| Compound | Space group | Case | Functional | Remark | Result |
|---|---|---|---|---|---|
| W2C | P-31m | Ni diffusion via vacancies, substitutional on the W site, paired with a W vacancy, chemical potentials limited by the elemental phases or spontaneous vacancy formation, competing compounds neglected | optB86b-vdW on r²SCAN geometries | the same calculation in r2SCAN missed its lab check; diffusion in real samples may be far faster | E_a for diffusion, equilibrium c_v, W-rich 4.18 eV; E_a for diffusion, equilibrium c_v, C-rich 4.10 eV |
| AlN | - | H_{i}–H_{i}, charge -1, spin 1/2, about C3v symmetry, nucleus: Al with 4 N at 1.88 to 1.89 Å, 3.83 Å from the atom with the most spin, mean of 3 alike | HSE06 | this charge is never the stable one; the isotropic part lacks core polarization | smallest-magnitude principal value of the ²⁷Al hyperfine tensor 2.13 MHz; intermediate-magnitude principal value of the ²⁷Al hyperfine tensor 2.35 MHz; principal ²⁷Al hyperfine coupling of largest magnitude 3.87 MHz |
| amorphous HfO2 with 6.7×10¹⁴ OH/cm² | - | reaction O-H* + SiMe3(NEt2) → O-SiMe3* + HNEt2 (SiMe3(NEt2) = (diethylamino)trimethylsilane), A = 1.19 nm², P = 10 Pa | transition-state theory on r²SCAN+rVV10 | not checked against measurements; one patch of a glass that a learned potential made | E_a,des of the gaseous product at 250 °C (Arrhenius) 0.48 eV; log10 of the frequency factor for desorption of the gaseous product in s⁻¹ at 250 °C 16.9; log10 k_des (k_des in s⁻¹) for the gaseous product at 250 °C 12.3 |
| the gas-phase dissociative ionization e⁻ + SbHF → SbF + H⁺ + 2 e⁻ | - | - | CCSD(T)//ωB97X-D3(BJ) | not checked against measurements | thermochemical threshold at 0 K 16.13 eV |